Computed values

crystal  space group  method  remark  mixing enthalpy with respect to C2/m Pt2Ni3Si2 and C2/m Pt2Fe3Si2 [meV/atom]
Pt2Fe2NiSi2  Cm  HSE06  doubtful: the cell and its end members may not have kept one structure  -15.46